Simulation summary

| crystal | space group | case | theory | remark | theoretical bandgap [eV] | expt. |
|---|---|---|---|---|---|---|
| rhombohedral AlAgF6 | R-3 | uniaxial strain ε = -3% along [0001] | DFT (r2SCAN) | - | 0.0 | - |
| MgAgCl3 | P-31m | - | hybrid DFT (HSE06) | doubtful: it relaxed to a cell whose proportions differ from the given one's by over 8% | 4.7 | - |
| orthorhombic germanium selenide | - | 2 GPa | hybrid DFT (HSE06) | - | 1.2 | GeSe (orthorhombic, Pnma) at ambient pressure: band gap 1.16 eV |
| monoclinic Ba2YZrO6 | C2/m | +0.75% (010) biaxial strain | DFT (LDA) | - | 0.0 | - |
| rhombohedral YPd4Cu2Si | R-3m | -1.5% (0001) biaxial strain | DFT (LDA) | - | 0.0 | - |
| orthorhombic ordered Sc0.2In0.6Al0.2N | Imm2 | - | DSH | - | 1.8 | - |
| Rb3NbSe3Te | Cmc21 | Cm order with 40% unlike pairs | DFT (PBEsol) | - | 1.6 | - |
| Pd2AuTe6 | P-31m | P-31m order with 33% unlike pairs | DFT (PBEsol) | - | 0.0 | - |